Pb8S6SeTe in R-3m, No. 166, uniaxial strain ε = -1.5% along [0001] by SCAN => theoretical direct gap Eg,dir 0.583 eV
ordered Sn0.5Si0.5O2 in P-3m1, No. 164 by SCAN => theoretical direct gap Eg,dir 2.351 eV